Computed values

r2SCAN gives Cu on the Al sublattice at the Σ5 (210)[001] symmetric tilt GB of Cu3Au-type Al₃Sc (on an Al site at a distance of 1.3 Å from the grain boundary plane, 1 solute atom per 1.12 nm² of boundary) (remark: not checked against measurements) a segregation energy from a substitutional site in bulk Al3Sc (negative if bound) of -0.54 eV.
r2SCAN predicts that a substitutional tantalum impurity at the hafnium site in m-HfO₂ (in the q = +1 charge state) has a distance from Ta to O (the 7th nearest O) of 2.19 Å and a stretching force constant between Ta and O (the 7th nearest O) of -0.8 eV/Å².
PBEsol predicts that the polar Pca2₁ phase of Hf₀.₅Zr₀.₅O₂ with 6.25 cat.% Ce ((111) film, +2% biaxial strain, Hf₁₅Zr₁₅Ce₂O₆₄ SQS cell, single domain, axis 1 = long axis, axis 3 ∥ P (fluorite reference)) (remark: not checked against measurements) has an elastic constant C44 of 77 GPa, an elastic constant C55 of 64 GPa and an elastic constant C66 of 102 GPa.
RPBE ΔSCF on r²SCAN+rVV10 geometries predicts that a C atom (bonded to 2 H, N and C; one of 3 alike) of intact adsorbed NEt3 on bare TiN(100) (coverage 0.86 per nm²) (remark: its lab check passed, but had no case like this; the hole is probably overscreened in this small cell) has a core-level C 1s binding energy (from the Fermi level, calibrated to one measured line) of 287.08 eV.